Computed values

α-cristobalite SiO2(101) with 4.9 Si-CH3 per nm², recoil ejection of Si(CH3) from the surface, centre-of-mass kick of 27.35 eV on Si(CH3) along the outward normal, anchored by 3 Si-O bonds, Si 2.42 Å under the highest atom, 1.63 nm² cell, 0 K, one trajectory, fragment defined as the kicked atoms plus attached ligands, excluding any that came off by r2SCAN molecular dynamics => upward displacement of the departing fragment at t = 259.41 fs 3.50 Å, upward displacement of the departing fragment at t = 302.91 fs 4.01 Å